First-principles data

crystal & case & theory & remark & result \\
\hline
α-cristobalite SiO2(101) surface with 4.9 single silanol groups per nm² & surface O atom (bonded to Si, and to Ta of the adsorbate; 0.1 Å above the adsorbate-free surface's top heavy atom) beside reacted Ta(NtBu)(NMe2)3 (turned into C10H29N4Ta (with H2 from the slab, on O)), coverage 0.61 × 10¹⁴ cm⁻² & HSE06 ΔSCF on r²SCAN+rVV10 geometries & its lab check passed, but had no case like this; other products may be lower & core-level O 1s binding energy (from the vacuum level of the adsorbate-free surface, calibrated to one measured line) 536.69 eV; core-level O 1s binding-energy shift (relative to the substrate's own line) -1.26 eV \\
hydroxyl-covered (0001) face of alpha-Al2O3 bearing 15.3 bridged OH groups per square nanometre & surface O atom (bonded to 2 Al, and to Si of the adsorbate; accepting an H bond from O; 0.1 Å above the adsorbate-free surface's top heavy atom) beside the adsorbed product of the step O-H* + SiH2Cl2 → O-SiH2Cl* + HCl, coverage 0.73 × 10¹⁴ cm⁻² & r²SCAN ΔSCF on r²SCAN+rVV10 geometries & its lab check passed, but had no case like this; the product may have lower forms & core-level O 1s binding energy (from the vacuum level of the adsorbate-free surface, calibrated to one measured line) 535.50 eV; core-level O 1s binding-energy shift (relative to the substrate's own line) 1.26 eV; initial-state part of the O 1s shift (relative to the substrate's own line) 0.95 eV; final-state (screening) part of the O 1s shift (relative to the substrate's own line) 0.31 eV \\
amorphous Ta2O5 with 4.7 OH per nm² & surface O atom (bonded to 2 Ta; 3.0 Å below the surface's top heavy atom; one of 10 alike) & r²SCAN ΔSCF on r²SCAN+rVV10 geometries & its lab check passed, but had no case like this; one small patch, and a learned potential made the glass; the surface is metastable, as it has a lower form & core-level O 1s binding energy (from the vacuum level, calibrated to one measured line) 535.31 eV; core-level O 1s binding-energy shift (relative to the substrate's own line) 0.07 eV; initial-state part of the O 1s shift (relative to the substrate's own line) 0.02 eV; final-state (screening) part of the O 1s shift (relative to the substrate's own line) 0.05 eV \\
hydroxylated monoclinic HfO2(-111), with 2.3 terminal OH and 2.3 bridging OH per nm² & surface O atom (bonded to H and Hf, and to Hf of the adsorbate; 0.1 Å above the adsorbate-free surface's top heavy atom) beside the adsorbed product of the step O-HfCl3* + H2O → O-HfCl2(OH)* + HCl (earlier: HfCl4 binds at O-H and loses Cl as HCl), coverage 0.76 per nm² & PBEsol ΔSCF on r²SCAN+rVV10 geometries & its lab check passed, but had no case like this; the product may have lower forms & core-level O 1s binding energy (from the vacuum level of the adsorbate-free surface, calibrated to one measured line) 537.20 eV; core-level O 1s binding-energy shift (relative to the substrate's own line) 1.85 eV \\
a-InGaZnO4 functionalized with OH at 6.9 groups/nm² & surface O atom (bonded to 2 H and 2 Zn; donating an H bond to F, donating an H bond to O; 0.1 Å below the adsorbate-free surface's top heavy atom) beside intact adsorbed MoF6, coverage 0.86 × 10¹⁴ cm⁻² & PBEsol ΔSCF on r²SCAN+rVV10 geometries & its lab check passed, but had no case like this; one small patch, and a learned potential made the glass; the surface is metastable, as it has a lower form; at best metastable, as a reacted form is lower; a bond of the surface opens & core-level O 1s binding energy (from the vacuum level of the adsorbate-free surface, calibrated to one measured line) 538.30 eV; core-level O 1s binding-energy shift (relative to the substrate's own line) 3.65 eV \\
amorphous Al2O3 between Mo(110) electrodes with 6.2 more O per nm² & O atom (bonded to 2 Al at 1.86 to 1.91 Å and 2 Mo at 2.10 to 2.37 Å; 1.7 Å into the amorphous Al2O3 from the electrode's outer plane) in a stack & LAK ΔSCF on r²SCAN geometries & atoms' shifts narrowly missed their lab check; one small model of the interface; the stack has a lower, rebuilt form; the oxide's binding energies are probably too high & core-level O 1s binding energy (from the Fermi level, calibrated to one measured line) 530.66 eV \\
bare AlN(10-10) & O atom (in C5H7O2; bonded to C, and to Al of the surface; O-C 1.37 Å, O-surface Al 1.75 Å) of reacted acetylacetone (enol) (split into C5H7O2 (on Al and N) and H (on N)), coverage 1.08 per nm² & PBEsol ΔSCF on r²SCAN+rVV10 geometries & its lab check passed, but had no case like this; other products may be lower & core-level O 1s binding energy (from the vacuum level of the adsorbate-free surface, calibrated to one measured line) 536.05 eV \\
o-Hf0.5Zr0.5O2 layer with a TiN(111) electrode on each side & O atom (bonded to 2 Hf at 2.13 to 2.62 Å and 3 Ti at 2.17 to 2.19 Å; 1.3 Å outside the electrode's outer plane that the polarization points away from) in a stack & LAK ΔSCF on r²SCAN geometries & atoms' shifts narrowly missed their lab check; one small model of the interface; the stack's own moments are left out; the oxide's binding energies are probably too high & core-level O 1s binding energy (from the Fermi level, calibrated to one measured line) 531.40 eV \\
hydroxylated (001) face of anatase-phase TiO2 bearing 4.7 terminal OH groups per square nanometer & O atom (in C6H15O3Ti; bonded to H and Ti; accepting an H bond from O, donating an H bond to O) of the adsorbed product of the step O-Ti(OiPr)3* + H2O → O-Ti(OH)(OiPr)2* + iPrOH (earlier: Ti(OiPr)4 binds at O-H and loses OiPr as iPrOH), coverage 0.78 × 10¹⁴ cm⁻² & r²SCAN ΔSCF on r²SCAN+rVV10 geometries & its lab check passed, but had no case like this; the real surface's full reconstruction is left out; the product may have lower forms & core-level O 1s binding energy (from the vacuum level of the adsorbate-free surface, calibrated to one measured line) 536.79 eV; core-level O 1s binding-energy shift (relative to the substrate's own line) 1.14 eV; initial-state part of the O 1s shift (relative to the substrate's own line) -0.23 eV; final-state (screening) part of the O 1s shift (relative to the substrate's own line) 1.37 eV \\
Si0.5Ge0.5(100)-(2×1), with one H on each dimer atom & O atom (in O2; bonded to O, and to Ge of the surface) of reacted O3 (split into O (on Si) and O2 (on Ge and Si)), coverage 0.82 per nm² & PBEsol ΔSCF on r²SCAN+rVV10 geometries & one random arrangement of the alloy; other products may be lower; less sure, as electrons probably drifted into a level that the hole pulls down & core-level O 1s binding energy (from the vacuum level of the adsorbate-free surface, calibrated to one measured line) 536.77 eV \\
monoclinic HfO2(010) between TiN(001) electrodes with 3.7 more O per nm² & O atom (bonded to 1 Ti at 1.97 Å and 3 Hf at 2.10 to 2.82 Å; 3.1 Å from the defect's centre; 2.1 Å into the monoclinic HfO2(010) from the electrode's outer plane) at an N vacancy (in the electrode's outer plane) in a stack & PBEsol ΔSCF on r²SCAN geometries & atoms' shifts narrowly missed their lab check; one small model of the interface; the oxide's binding energies are probably too high & core-level O 1s binding energy (from the Fermi level, calibrated to one measured line) 530.55 eV \\
hydroxylated monoclinic ZrO2 (001) facet with 7.5 μ-OH groups per nm² & surface O atom (bonded to 2 Zr, and to Hf of the adsorbate; 0.7 Å below the adsorbate-free surface's top heavy atom) beside the adsorbed product of the step O-H* + HfCl4 → O-HfCl3* + HCl, coverage 0.93 × 10¹⁴ cm⁻² & r²SCAN ΔSCF on r²SCAN+rVV10 geometries & its lab check passed, but had no case like this; the product may have lower forms & core-level O 1s binding energy (from the vacuum level of the adsorbate-free surface, calibrated to one measured line) 534.81 eV; core-level O 1s binding-energy shift (relative to the substrate's own line) -0.21 eV; initial-state part of the O 1s shift (relative to the substrate's own line) -0.32 eV; final-state (screening) part of the O 1s shift (relative to the substrate's own line) 0.11 eV \\
Mo(110), with half a layer of O in threefold hollows (2×1) & O atom (bonded to H and C, and to 2 Mo of the surface) of intact adsorbed BuOH, coverage 0.89 per nm² & PBEsol ΔSCF on r²SCAN+rVV10 geometries & its lab check passed, but had no case like this & core-level O 1s binding energy (from the Fermi level, calibrated to one measured line) 533.63 eV \\